Calculated properties

## Cu₂Pd₆B [#225], ε_biax = +1% in the (001) plane
LDA results
N(E) within ~0.2 eV of EF: 0.648 states/eV per atom

## Rh₃Ru₄ [#139], fixed Ru₄Pt₃ cell
r²SCAN results
N(E) within ~0.2 eV of EF: 1.126 states/eV per atom

## CuPt₅P [#123], -2.4% axial strain in the [100] direction
LAK results
N(E) within ~0.2 eV of EF: 0.682 states/eV per atom

## In₅N₄P [#160], ε = +2% along [112̄0], all other strain components zero
GGA-PBEsol results
N(E) within ~0.2 eV of EF: 0.061 states/eV per atom
E_strained − E_unstrained: 3.609 meV/atom
longitudinal stress in uniaxial tension (+) or compression (−): 3.481 GPa

## VTiCdO₄ [#8], fixed MnTiVO₄ cell
WC results
N(E) within ~0.2 eV of EF: 0.348 states/eV per atom
spin polarization ratio near the Fermi energy: 50.68 %
highest spin moment of any atom: 2.023 μ_B

## Ti₂S₃Te [#156], P = 4 GPa
LDA+SOC results
N(E) within ~0.2 eV of EF: 0.378 states/eV per atom

## Al₃Cu₂ [#164]
SCAN results
N(E) within ~0.2 eV of EF: 0.236 states/eV per atom

## TaZrHfS₆, nanosheet, under an in-plane biaxial strain of -1.2%
HSE results
N(E) within ~0.2 eV of EF: 0.210 states/eV per atom

## SnV [#191]
r²SCAN results
N(E) within ~0.2 eV of EF: 0.752 states/eV per atom

## Cd₆Si₂NF [#225]
r²SCAN results
N(E) within ~0.2 eV of EF: 0.329 states/eV per atom

## Pt₃Cu₃Co₂ [#6], fixed Co₂Cu₃Ni₃ cell
HSE results
N(E) within ~0.2 eV of EF: 0.300 states/eV per atom
spin polarization ratio near the Fermi energy: -21.59 %
highest spin moment of any atom: 2.181 μ_B

## Ir3RuCu2 [P4mm], on the lattice of Ir3NiCu2
GGA-PBEsol results
N(E) within ~0.2 eV of EF: 0.762 states/eV per atom

## Ni₃MnS₄ [#215], fixed ZnNi₃S₄ cell
r²SCAN results
N(E) within ~0.2 eV of EF: 0.511 states/eV per atom

## Ni3Cu7 [C2/m], +1% biaxial strain in the (010) plane
GGA-PBEsol results
N(E) within ~0.2 eV of EF: 0.618 states/eV per atom
E_strained − E_unstrained: 1.040 meV/atom
mean biaxial stress (tension positive): 1.571 GPa

## RhMoTi₂ [#225], fixed Ti₂MoCo cell
AM05 results
N(E) within ~0.2 eV of EF: 0.878 states/eV per atom
average Fermi velocity: 3.567 10⁵ m/s

## InNi₂U [#225]
r2SCAN+rVV10 results
N(E) within ~0.2 eV of EF: 1.379 states/eV per atom
average Fermi velocity: 1.985 10⁵ m/s